First-principles data

| Crystal | Space group | Theory | Remark | net spin moment [μB/atom] |
|---|---|---|---|---|
| Mn4Rh3Te4 | Pmm2 | r2SCAN meta-GGA | the magnetic order is undecided | 0.8 |
| Ni7ZnP2 | I4/mmm | r2SCAN meta-GGA | - | 0.0 |
| Mo9O26 | P2/c | r2SCAN+U | the magnetic order is undecided | 0.0 |
| Al2WO6 | P42/mnm | HSE06 hybrid DFT | - | 0.0 |
| La3MnGaSe7 | P63 | r2SCAN+rVV10 | - | 0.0 |
| OsIn2Ga intermetallic | P42/mnm, no. 136 | r2SCAN+rVV10 | - | 0.0 |
| ordered InSb0.25P0.75 | P-43m, no. 215 | r2SCAN+rVV10 | - | 0.0 |
| Sr3GeI2 | C2/m, no. 12 | r2SCAN meta-GGA | - | 0.0 |
| lead dioxide | P-1, no. 2 | r2SCAN meta-GGA | - | 0.0 |
| Sc8Ti7N14 | P-1 | r2SCAN meta-GGA | - | 0.0 |
| PbSn7Te8 (lead tin telluride) | R3m, no. 160 | r2SCAN+rVV10 | - | 0.0 |
| Co3Ir intermetallic | P2/c, no. 13 | r2SCAN meta-GGA | - | 1.5 |
| LaY2Co intermetallic | Pnma, no. 62 | r2SCAN meta-GGA | - | 0.1 |
| Y6Al3O (yttrium aluminum oxide) | Cmc21, no. 36 | r2SCAN+rVV10 | the magnetic order is undecided | 0.1 |
| AgCuTa2O6 | C2/m | HSE06 hybrid DFT | - | 0.0 |
| Y6Mg5Si4 (yttrium magnesium silicide) | Immm, no. 71 | r2SCAN meta-GGA | - | 0.0 |
| KMoO3 (potassium molybdenum oxide) | Cmmm, no. 65 | r2SCAN meta-GGA | the magnetic order is undecided | 0.0 |
| Mg3(SO4)2(SeO4) | Pnma, no. 62 | r2SCAN meta-GGA | - | 0.0 |
| K4H(OH)3 | R3m, no. 160 | r2SCAN meta-GGA | - | 0.0 |
| Li4Sr2SbTe2Br | P3m1 | r2SCAN+rVV10 | - | 0.0 |
| MgAl2HfN4 | R-3m | r2SCAN meta-GGA | - | 0.0 |
| Na3YIn2S6 | C2/m | r2SCAN meta-GGA | - | 0.0 |
| MgZn2Te2Se | P3m1, no. 156 | r2SCAN+rVV10 | - | 0.0 |
| Gd7Cu16ZnO32 | P1 | HSE06 hybrid DFT | the magnetic order is undecided | 1.0 |
| orthorhombic indium vanadate | - | HSE06 hybrid DFT | - | 0.0 |
| copper metasilicate | P4/m, no. 83 | r2SCAN+U+rVV10 | - | 0.0 |
| Cs2BaSn2O6 (cesium barium tin oxide) | I4/mmm, no. 139 | r2SCAN meta-GGA | - | 0.0 |
| CsCaGeTe3 | P-31m, no. 162 | r2SCAN+rVV10 | - | 0.0 |
| BiMgTaO6 (bismuth magnesium tantalum oxide) | P42nm, no. 102 | r2SCAN+rVV10 | - | 0.0 |
| Ag2InO2 (silver indium oxide) | R-3m, no. 166 | r2SCAN meta-GGA | - | 0.0 |
| TaW17TcS35 (tantalum tungsten technetium sulfide) | Cm, no. 8 | r2SCAN+rVV10 | - | 0.0 |
| Nb2N3 (niobium nitride) | Pnma, no. 62 | r2SCAN meta-GGA | - | 0.0 |